DFT results

CuAu-ordered Ga0.5Al0.5As (P-4m2), W_i center, ordered phase of the alloy | HSE06 (remark: a lower state may be missing; a charge may not be stable; this method missed its lab check) | highest thermodynamically stable charge state 3 e
As on Se's site in free-standing monolayer 1T-PtSe2 | HSE06 (remark: a hybrid suits the metal reservoir poorly; not checked against measurements) | formation energy in the 0 charge state from solid As and solid Se 1.05 eV
non-crystalline Ga-Zn oxide of metal composition Ga:Zn = 5:1, O atom (bonded to 3 Ga; 3.37 Å from the defect) at an O vacancy holding two H (charge 0; as two H on metals; the missing O was bonded to 2 Ga and 2 Zn; nearest metals Zn at 1.8 Å, Ga at 2.0 Å, Ga at 2.1 Å, Zn at 2.3 Å and Ga at 3.3 Å) | r2SCAN (remark: not checked against measurements; a learned potential made the glass; with the core hole its sign may differ) | O 1s XPS binding energy shift (initial-state approximation) referenced to the mean of all O sites in the defect-free film -0.08 eV | defect-induced initial-state shift in the O 1s binding energy of the same atom 0.12 eV
reaction Ru(C6H6)(chd)* → Ru(cyclo[CCHCHCHCHCH])(chd)* + H* on Ru(0001) precovered with 10.1 H per nm², 1.59 nm² cell, chd: 1,3-cyclohexadiene | rev-vdW-DF2 (remark: the search may have missed a lower arrangement of the layer) | C-H separation at the saddle point for the dissociating bond 1.56 Å | ν_imag of the transition state (magnitude, slab frozen) 820 cm^-1 | net Bader charge of the adsorbate at the transition state -0.10 e | ZPE(TS) − ZPE(reactant state) -0.13 eV